First-principles data

tetragonal Ga2 Mg1 Te4 (space group P-42m, #111) by hybrid DFT (HSE06) -> calculated minimum direct band gap 1.48 eV
tetragonal Li6 O4 Zn1 (space group P4$_{2}$/nmc, #137) by r2SCAN+rVV10 -> lowest Γ-point optical vibrational wavenumber 137 cm^-1, maximum zone-center phonon frequency with LO-TO splitting 748 cm^-1
CuPSe (space group Cmc21) by hybrid DFT (HSE06) -> calculated electronic band gap 1.16 eV
hexagonal Br9 Cs1 Pd2 (space group P-6m2, #187), spin-restricted by r2SCAN+rVV10 -> E$_{f}$ -0.51 eV/atom
monoclinic Cu2 Ir1 S4 Sc1 (space group Pm, #6) by DFT (r2SCAN) -> net magnetic moment μ 0.00 μB per atom
γ-Sr$_{2}$GeSe$_{4}$ by DFT (r2SCAN) -> net magnetic moment μ 0.00 μB per atom
rhombohedral La1 Li1 Te2 (space group R-3m, #166) by r2SCAN+rVV10 -> volume 31.5 Å³/atom
Sb3AsO6 (space group R-3m) by r2SCAN+rVV10 -> net magnetic moment μ 0.00 μB per atom
rhombohedral Ba1 Hg1 In2 P2 (space group R-3m, #166), temperature: 300 by Boltzmann equation in PET-MAD, on a structure that the potential relaxed and DFT didn't -> mean phonon thermal conductivity κ$_{ph}$ at 300 K from the Peierls-Boltzmann equation with a learned interatomic potential 4.85 W/mK, largest principal value of the lattice thermal conductivity tensor at 300 K (machine learning interatomic potential, phonon BTE) 5.69 W/mK, lowest directional lattice thermal conductivity at 300 K from the Boltzmann transport equation with a machine-learning interatomic potential 4.43 W/mK, max-to-min anisotropy ratio of the phonon thermal conductivity at 300 K from BTE calculations with a machine-learned force field 1.28, average lattice thermal conductivity without isotope scattering at 300 K from the Boltzmann transport equation with a machine-learned interatomic potential 4.89 W/mK, MLIP-BTE average phonon linewidth normalized by frequency at 300 K 1.4 %
orthorhombic As2 H1 Na5 (space group Amm2, #38) by r2SCAN with independent particles and r2SCAN's gap, where absorption reaches 1 per μm -> optical absorption edge taken at α = 1 μm⁻¹ 1.03 eV
hexagonal B2 Rh3 Sc1 (space group P-62m, #189) by DFT (r2SCAN) -> frequency of the highest optical mode at q = 0 neglecting LO–TO splitting 635 cm^-1, frequency of the lowest-lying optical mode 38 cm^-1, vibrational frequency of scandium moving in phase with its own copies 117 cm^-1
braggite PdPt$_{3}$S$_{4}$ by hybrid DFT (HSE06) -> calculated electronic band gap 1.27 eV
RbSnSiH (space group P3m1), temperature: 300, bands: hse06, carriers: electrons, doping: 19 by AMSET (r2SCAN's bands fitted to HSE06's, with spin-orbit coupling) -> Seebeck coefficient calculated with AMSET at 300 K and an electron concentration of 10¹⁹ cm⁻³ -104 uV/K, (S²σ)_max (n-type, T = 300 K, AMSET) 8.6 μW/(cm K²), peak dimensionless figure of merit for electron carriers at 300 K with an assumed phonon thermal conductivity κ$_{ph}$ 0.22
rhombohedral Ge1 Pt1 Se1 (space group R3, #146) by r2SCAN+rVV10 -> largest effective mass of either carrier type along any direction 0.38 m0
tetragonal As1 H1 Th1 (space group P4/nmm, #129) by DFT (PBE) -> ρ$_{calc}$ 9.27 g/cc, signed distance to the hull of all other phases (positive above) -9 meV atom⁻¹, E$_{coh}$ 4.82 eV/atom, density of states at the Fermi level 0.08 per eV per atom
cubic B1 Hf1 Tc3 (space group Pm-3m, #221) by DFT (r2SCAN) -> E$_{f}$ -0.20 eV/atom
tetragonal Mg1 Pb1 Y1 (space group P4/nmm, #129) by DFT (r2SCAN) -> volume 26.5 Å³/atom
RbLiCrO4 (space group P31c) by r2SCAN+rVV10 -> net magnetic moment μ 0.00 μB per atom
hexagonal Nb1 Pt1 Sn1 (space group P6$_{3}$/mmc, #194) by DFT (LDA) -> ρ$_{calc}$ 13.06 g/cc, density of states at the Fermi level 0.94 per eV per atom
orthorhombic H3 Rh1 Sc1 (space group Cmcm, #63) by DFT (PBEsol) -> resistivity ρ at 300 K 9.4 uOhm cm
cubic Al2 Ir1 Os1 (space group Fm-3m, #225) by DFT (r2SCAN) -> net magnetic moment μ 0.00 μB per atom
tetragonal Ca1 Os1 Si1 (space group P4/nmm, #129) by DFT (PBEsol) -> smallest principal value of the phonon-limited resistivity tensor at 300 K 32.33 uOhm cm, electrical resistivity anisotropy ratio (max/min) 8.05, phonon-limited electrical resistivity at 77 K from the Ziman formula 7.25 uOhm cm, phonon-limited TCR at 300 K 0.37 % per K, electron mean free time in the Drude model at 300 K 16.3 fs, ħω_p (PBEsol) 2.57 eV
tetragonal Ba1 Cd1 La2 O5 (space group I4/mcm, #140) by DFT (r2SCAN) -> ρ$_{calc}$ 6.83 g/cc, signed distance to the hull of all other phases (positive above) 52 meV atom⁻¹, E$_{coh}$ 5.70 eV/atom
tetragonal Ca1 Ra1 Sr2 (space group P4/mmm, #123) by DFT (r2SCAN) -> net magnetic moment μ 0.00 μB per atom